First-principles data

crystal & functional & remark & migration barrier of the interstitial H (along [1-10]) [eV] & migration barrier of the interstitial H (along [11-2]) [eV] \\
\hline
H diffusion along the fcc Al Σ3[1-10](111) STGB & DFT-PBEsol & the same calculation in r2SCAN missed its lab check & 0.20 & 0.20 \\